formula	space group	system	theory	remark	result
CaPtPb2O6	Cmmm	-	HSE	-	near-Fermi-level density of states (DOS, window half-width ≈ 0.4 eV) 0.078 states/eV per atom
La4Te2SeS	P2/m	-	r²SCAN+SOC	-	computed energy band gap 0.00 eV
Nb$_2$PdS$_6$	C2/m, No. 12	2D sheet, 1-layer	r²SCAN+D3(BJ)	-	average nearest-neighbour interatomic distance 2.399 Å; geometric thickness (center to center of the outermost atoms) 3.639 Å; lattice constant a 3.273 Å; unit cell dimension b 18.15 Å
Ni$_2$CoNaO$_6$	C2/m, No. 12	neutral O monovacancy (V$_\text{O}$) (site 1 of 2), pure-element reservoirs, 30-atom supercell	r²SCAN	-	ΔE$_f$ 2.51 eV
Pd$_2$Ti	I4/mmm, No. 139	(001) surface, slab thickness = 4.3 Å	BEEF-vdW	-	vacuum work function 5.02 eV
YLuS3	Cmcm	(110) surface, 14.3 Å film	mBEEF	-	electron affinity χ 4.43 eV
Zn$_2$IrY$_3$Mg$_3$	P-62m, No. 189	(10-10) surface, slab thickness = 12.3 Å	optB88-vdW	doubtful: it includes the strain energy of another functional's geometry	specific surface energy 1.15 J m⁻²
InAu2Sb	P-6m2	-	r²SCAN	-	near-Fermi-level density of states (DOS, window half-width ≈ 0.2 eV) 0.326 states/eV per atom; ⟨v$_F$⟩ 9.691 10⁵ m/s
Sr4Mg3Ag	P4/mmm	(110) surface, 8.6 Å film	r²SCAN	-	near-Fermi-level density of states (DOS, window half-width ≈ 0.2 eV) 0.899 states/eV per atom
CuPt$_3$	R-3m, No. 166	(10-10) surface, slab thickness = 5.5 Å	GGA-PBEsol	-	near-Fermi-level density of states (DOS, window half-width ≈ 0.2 eV) 1.538 states/eV per atom
Li$_2$Ba$_2$SbBi	P-6m2, No. 187	Ni-for-Li substitution (Ni$_\text{Li}$) (next to 3 Bi), on 1 of 8 sublattice sites	r²SCANh	doubtful: the run may have ended in a false, metastable or unconverged electronic or spin state	computed maximum gap around the Fermi energy 0.264 eV; computed occupied-unoccupied gap 0.000 eV; total spin moment m$_s$ of the cell 1 μ_B; highest spin moment of any atom 0.778 μ_B
Al$_2$IrLa	R3m, No. 160	Ni-for-Ir substitution (Ni$_\text{Ir}$), on 1 of 16 sublattice sites	rev-vdW-DF2	doubtful: it includes the strain energy of another functional's geometry	ΔE$_{sub}$ 1.00 eV